Calculated properties

A hydroxyl's O at interstitial H (charge +1) in a-InGaZnO4 at a low density of 5.53 g/cm³ was studied in r2SCAN with a full core hole (remark: such values missed their lab check; a learned potential made the glass; some sites aren't minima in HSE06; some sites include a lasting rearrangement of the glass), where its onset of the O K-edge absorption (where the cross-section reaches 0.25 Mb, with 1 eV broadening, calibrated to ZnO's measured peak, mean over 16 sites) equals 533.56 eV, its onset of the O K-edge absorption (where the cross-section reaches 0.25 Mb, with 1 eV broadening, calibrated to ZnO's measured peak, lowest of 16 sites) equals 532.62 eV, its onset of the O K-edge absorption (where the cross-section reaches 0.25 Mb, with 1 eV broadening, calibrated to ZnO's measured peak, highest of 16 sites) equals 534.49 eV, its scatter (1σ) of the onset of the O K-edge absorption (over 16 sites) equals 0.55 eV, its centroid of the O K-edge absorption (over 528 to 548 eV, with 1 eV broadening, calibrated to ZnO's measured peak, mean over 16 sites) equals 539.47 eV and its centroid of the O K-edge absorption (over 528 to 548 eV, with 1 eV broadening, calibrated to ZnO's measured peak, lowest of 16 sites) equals 539.16 eV.